First-principles data

Q: What does DFT (PBEsol) give for Ca4In3 (R-3)?
A: The lowest zone-center optical phonon frequency (negative if imaginary) is 41.93 cm⁻¹.

Q: What does DFT (PBEsol) give for Mn5Si (P-62m)?
A: The lowest zone-center optical phonon frequency (negative if imaginary) is 160.7 cm⁻¹.

Q: What does PET-OMAD-S (machine-learned potential) give for Ag6ZnGa5 (C2/m)?
A: The lowest zone-center optical phonon frequency (negative if imaginary) is 51.97 cm⁻¹.

Q: What does PET-OMAD-S (machine-learned potential) give for BaAg5Zn2 (Immm)?
A: The lowest zone-center optical phonon frequency (negative if imaginary) is 51.20 cm⁻¹.

Task: estimate the EAM (force field) result for Ta2Ni3 (P4/nmm) (remark: doubtful: it relaxed to a cell whose proportions differ from the given one's by over 8%).
Answer: lowest zone-center optical phonon frequency (negative if imaginary) 45.97 cm⁻¹

Task: estimate the MACE-MPA-0 (machine-learned potential) result for YRh4Ga2Al (R-3m).
Answer: lowest zone-center optical phonon frequency (negative if imaginary) 104.2 cm⁻¹

Q: What does PET-MAD-S 1.6 (machine-learned potential) give for MgPd3P (P21/m)?
A: The lowest zone-center optical phonon frequency (negative if imaginary) is 59.45 cm⁻¹.

Q: What does MACE-MPA-0 (machine-learned potential) give for La3AgO6 (P2/m)?
A: The lowest zone-center optical phonon frequency (negative if imaginary) is 29.30 cm⁻¹.

Task: estimate the PET-OMAD-S (machine-learned potential) result for Ir2In5 (C2/c).
Answer: lowest zone-center optical phonon frequency (negative if imaginary) -31.70 cm⁻¹

Task: estimate the r2SCAN meta-GGA result for Sr2IrGa2 (C2/m).
Answer: lowest zone-center optical phonon frequency (negative if imaginary) 49.11 cm⁻¹

Q: What does DFT (PBEsol) give for MgHgZn2Te4 (P3m1)?
A: The lowest zone-center optical phonon frequency (negative if imaginary) is 23.20 cm⁻¹.

Q: What does SevenNet-l3i5 (machine-learned potential) give for ZrNbAlC (P-6m2)?
A: The lowest zone-center optical phonon frequency (negative if imaginary) is 61.96 cm⁻¹.

Q: What does PET-OMAD-S (machine-learned potential) give for Nb4ZnSi (P4/mcc)?
A: The lowest zone-center optical phonon frequency (negative if imaginary) is 108.0 cm⁻¹.

Q: What does PET-OMAD-S (machine-learned potential) give for Sc3SiN (P4/mbm)?
A: The lowest zone-center optical phonon frequency (negative if imaginary) is 126.2 cm⁻¹.

Q: What does PET-OMAD-S (machine-learned potential) give for PtPd2Cu (Cmcm)?
A: The lowest zone-center optical phonon frequency (negative if imaginary) is 77.32 cm⁻¹.

Task: estimate the DFT (PBEsol) result for MgSc2MnO6 (R-3).
Answer: lowest zone-center optical phonon frequency (negative if imaginary) 223.6 cm⁻¹

Task: estimate the PET-OMat-S (machine-learned potential) result for TiAgIn (C2/m).
Answer: lowest zone-center optical phonon frequency (negative if imaginary) 64.76 cm⁻¹

Q: What does DFT (PBEsol) give for LaAu2ZnAl2 (P-3m1)?
A: The lowest zone-center optical phonon frequency (negative if imaginary) is 47.31 cm⁻¹.

Q: What does DFT (PBEsol) give for In2Al3Sb5 (I-4m2)?
A: The lowest zone-center optical phonon frequency (negative if imaginary) is 36.27 cm⁻¹.

Task: estimate the SevenNet-0 (machine-learned potential) result for Sc3Au2Cu (P4/mmm).
Answer: lowest zone-center optical phonon frequency (negative if imaginary) 42.26 cm⁻¹

Q: What does DFT (PBEsol) give for ScPtNiGa (P-6m2)?
A: The lowest zone-center optical phonon frequency (negative if imaginary) is 70.26 cm⁻¹.

Q: What does DFT (PBEsol) give for CoOsF6 (R-3)?
A: The lowest zone-center optical phonon frequency (negative if imaginary) is 96.92 cm⁻¹.

Q: What does EAM (force field) give for Mg6AgAl (I4/mmm) (remark: doubtful: it relaxed to a cell whose proportions differ from the given one's by over 8%)?
A: The lowest zone-center optical phonon frequency (negative if imaginary) is 89.75 cm⁻¹.

Q: What does PET-OMAD-S (machine-learned potential) give for Ba2PdPH (P21/m)?
A: The lowest zone-center optical phonon frequency (negative if imaginary) is 58.81 cm⁻¹.